DFT results

La₄Au₃Pb (#25) was studied in DFT-PBEsol, where its volume equals 28 Å³ per atom.

Within r²SCAN+D3(BJ), Zr2TiSn2Se10 (P3m1) (-1.6% uniaxial strain along [1-100]) is found to have a volume of 25 Å³ per atom.